CaEr6Rh2Po2 (Imm2)
functional: r2SCAN meta-GGA
E<sub>form</sub>: -0.86 eV/atom

MnO (I-4m2, no. 119)
functional: r2SCAN meta-GGA
E<sub>form</sub>: -1.91 eV/atom
measured: MnO (manganosite, Fm-3m): formation enthalpy = -92 kcal/mol, or -1.99 eV/atom (298 K)

Cs2TlLuF6 (Fm-3m)
functional: DFT (PBE)
E<sub>form</sub>: -3.09 eV/atom

LaRh2Ge2 (P4/nmm)
functional: r2SCAN meta-GGA
E<sub>form</sub>: -0.95 eV/atom

Li<sub>9</sub>Ge<sub>2</sub> (P-1, no. 2)
functional: r2SCAN meta-GGA
E<sub>form</sub>: -0.29 eV/atom

ScBO<sub>3</sub> (R32, no. 155)
functional: r2SCAN meta-GGA
E<sub>form</sub>: -3.21 eV/atom

KDy<sub>2</sub>NiO<sub>5</sub> (C2/m, no. 12)
functional: r2SCAN meta-GGA
E<sub>form</sub>: -2.74 eV/atom

LuBi(BO3)2 (P21/m)
functional: r2SCAN meta-GGA
E<sub>form</sub>: -2.58 eV/atom